{"formula": "second transition state in the aqueous cleavage of the Hf-O bond of Hf(OH)3-OSi(OH)3 (a cluster model of a silicate of Hf) by HF", "case": "3 further explicit waters, etchant at 1 mol/L, a path on which the metal first binds the new group; at this point: 2 H transfers", "xc": "B3LYP-D4/C-PCM", "Hf-O distance (bond to the leaving group) [Å]": 2.199, "magnitude of the imaginary frequency [cm-1]": 641}
{"formula": "transition state in the aqueous cleavage of the Hf-O bond of Hf(OH)3-OTi(OH)3 (a cluster model of doped or mixed HfO2) by water", "case": "3 further explicit waters, in pure water, hydrolysis; at this point: Hf-O breaks", "xc": "B3LYP-D4/C-PCM", "Hf-O distance (bond to the leaving group) [Å]": 3.197, "magnitude of the imaginary frequency [cm-1]": 102}
{"formula": "the second transition state in the aqueous cleavage of the Hf-O bond of Hf(OH)3-OAl(OH)2(H2O) (a cluster model of doped or mixed HfO2) by HF2⁻", "case": "3 further explicit waters, etchant at 1 mol/L, a path on which the metal first binds the new group; at this point: Hf-F forms", "xc": "B3LYP-D4/C-PCM", "Hf-O distance (bond to the leaving group) [Å]": 2.105, "magnitude of the imaginary frequency [cm-1]": 86, "Hf-F distance (forming bond) [Å]": 3.034, "angle between the forming bond and the bond to the leaving group [degrees]": 53}